Calculated properties

(110)-oriented CuI surface, reaction Cu* + I* + PMe3(g) → Cu vacancy + CuI(PMe3)(g) at a top Cu atom (originally bonded to 3 I), 1.52 nm² cell; HSE06-D3(BJ)//r2SCAN+rVV10 (remark: not checked against measurements; includes a rearrangement of the surface; the vacancy's form may be peculiar to r2SCAN+rVV10); energy of the overall reaction per atom removed 2.22 eV
bulk crystalline InF3 [R-3c], etch reaction InF3(s) + 3 Hacnac(g) → In(acnac)3(g) + 3 HF(g) (acnac = 4-iminopent-2-en-2-olate); ωB97M-V//r2SCAN+rVV10 (remark: only r2SCAN+rVV10 has a lab check's verdict); energy of the overall reaction per atom removed 2.20 eV
bulk HfF4 [C2/c], etch reaction HfF4(s) + 4 NH3(g) → Hf(NH2)4(g) + 4 HF(g); RPBE//r2SCAN+rVV10 (remark: only r2SCAN+rVV10 has a lab check's verdict); energy of the overall reaction per atom removed 5.51 eV
fivefold site on the (100) surface of ScF3, reaction Sc* + 3 F* + 3 CF3COOH(g) → Sc vacancy + Sc(CF3COO)3(g) + 3 HF(g) at a top Sc atom (originally bonded to 5 F), 1.62 nm² cell; rev-vdW-DF2//r2SCAN+rVV10 (remark: r2SCAN+rVV10 missed its lab check on which materials etch; includes a rearrangement of the surface; the vacancy's form may be peculiar to r2SCAN+rVV10); energy of the overall reaction per atom removed 4.88 eV
fluorine-terminated m-ZrO2(-111) with a F surface density of 18.0 nm⁻², reaction Zr* + 4 F* + 2 Si(CH3)3(OCH3)(g) → Zr vacancy + ZrF2(OCH3)2(g) + 2 SiF(CH3)3(g) at a top Zr atom (originally bonded to 6 F; already out on the surface, 6.4 Å from its lattice site), in a rebuilt form of the surface, 1.33 nm² cell; HSE06-D3(BJ)//r2SCAN+rVV10 (remark: r2SCAN+rVV10 missed its lab check on which materials etch; the surface has many rebuilt forms, and lower ones may exist; the surface is metastable, as it has a lower form); energy of the overall reaction per atom removed 2.17 eV
6-coordinate surface site on α-AlF3(01-12), reaction Al* + 3 F* + 2 Al(CH3)3(g) → Al vacancy + 3 AlF(CH3)2(g) at a top Al atom (originally bonded to 6 F), 1.92 nm² cell; HSE06-D3(BJ)//r2SCAN+rVV10 (remark: r2SCAN+rVV10 missed its lab check on which materials etch); energy of the overall reaction per atom removed 4.76 eV
(111)-oriented CaF2 surface, reaction Ca* + 2 F* + CO(g) → Ca vacancy + CaF2(CO)(g) at a top Ca atom (originally bonded to 7 F), 1.52 nm² cell; RPBE//r2SCAN+rVV10 (remark: not checked against measurements); energy of the overall reaction per atom removed 4.50 eV
fluorine-terminated rutile SnO2(110) at 9.3 F nm⁻², reaction Sn* + 4 F* + NH3(g) → Sn vacancy + SnF3(NH2)(g) + HF(g) at a top Sn atom (originally bonded to 5 O and 1 F), 1.29 nm² cell; rev-vdW-DF2//r2SCAN+rVV10 (remark: r2SCAN+rVV10 missed its lab check on which materials etch; sensitive to the slab's thickness); energy of the overall reaction per atom removed 4.96 eV
(10-14)-oriented MnCl2 surface, reaction Mn* + 2 Cl* + NMe3(g) → Mn vacancy + MnCl2(NMe3)(g) at a top Mn atom (originally bonded to 5 Cl), 1.58 nm² cell; HSE06-D3(BJ)//r2SCAN+rVV10 (remark: not checked against measurements); energy of the overall reaction per atom removed 1.84 eV
amorphous-phase GaF3, reaction Ga* + 3 F* + Zn(C2H5)2(g) → Ga vacancy + GaF2(C2H5)(g) + ZnF(C2H5)(g) at a top Ga atom (originally bonded to 5 F), 1.39 nm² cell; ωB97M-V//r2SCAN+rVV10 (remark: r2SCAN+rVV10 missed its lab check on which materials etch; one site of one small amorphous model); energy of the overall reaction per atom removed 2.25 eV
chlorinated m-HfO2(-111) with 9.2 Cl/nm², reaction Hf* + 4 Cl* + 4 H2O(g) → Hf vacancy + Hf(OH)4(g) + 4 HCl(g) at a top Hf atom (originally bonded to 4 O and 3 Cl), 1.31 nm² cell; HSE06-D3(BJ)//r2SCAN+rVV10 (remark: r2SCAN+rVV10 missed its lab check on which materials etch; includes the strain of a crowded layer; may include a rearrangement of the surface); energy of the overall reaction per atom removed 3.50 eV
bulk Y2O3 [Ia-3], etch reaction 1/2 Y2O3(s) + 3 HCl(g) + N2H4(g) → YCl3(N2H4)(g) + 1.5 H2O(g); rev-vdW-DF2//r2SCAN+rVV10 (remark: only r2SCAN+rVV10 has a lab check's verdict); energy of the overall reaction per atom removed -0.31 eV
bulk SnF4 [I4/mmm], etch reaction SnF4(s) + 2 H2O(g) → SnF2(OH)2(g) + 2 HF(g); RPBE//r2SCAN+rVV10 (remark: only r2SCAN+rVV10 has a lab check's verdict); energy of the overall reaction per atom removed 0.77 eV
bare CaO(100), reaction Ca* + 2 HCl(g) + 2 pyridine(g) → Ca vacancy holding 2 H + CaCl2(py)2(g) (py = pyridine) at a top Ca atom (originally bonded to 5 O), 1.37 nm² cell; RPBE//r2SCAN+rVV10 (remark: not checked against measurements); energy of the overall reaction per atom removed -2.08 eV
bulk crystalline CuCl [F-43m], etch reaction CuCl(s) + Hdmae(g) → Cu(dmae)(g) + HCl(g) (dmae = 2-dimethylaminoethoxide); RPBE//r2SCAN+rVV10 (remark: only r2SCAN+rVV10 has a lab check's verdict); energy of the overall reaction per atom removed 2.37 eV
bare bixbyite Sc2O3(111) surface, reaction Sc* + 3 Hhfac(g) → Sc vacancy holding 3 H + Sc(hfac)3(g) at a top Sc atom (originally bonded to 5 O), 1.67 nm² cell; HSE06-D3(BJ)//r2SCAN+rVV10 (remark: r2SCAN+rVV10 missed its lab check on which materials etch; the last uptake includes an O atom's return to its site); energy of the overall reaction per atom removed -1.62 eV